Calculated properties

- MgO/MnO/CaO/Mo(100) at −2% strain: r²SCAN work function 2.40 eV, E_order 66.8 meV, film stress–thickness product -7.59 N/m, work of separation (WoS) 1.83 J/m²